Computed values

With r2SCAN molecular dynamics, we obtain for the recoil ejection of GaF from the surface of rearranged form of bare β-Ga2O3(010), then modified (O replaced by 2 F: 0.7 per nm²) (kick along the outward normal to the group GaF as a whole with ligands that it shared with its neighbours, which has 3 Ga-O and 1 F-Ga bonds to the surface and whose Ga lies 0.53 Å below the highest atom, 1.37 nm² cell at 0 K) (remark: not checked against measurements) an outward kinetic energy left to the GaF once it has escaped (estimated after a recoil of 16.23 eV) of 3.13 eV.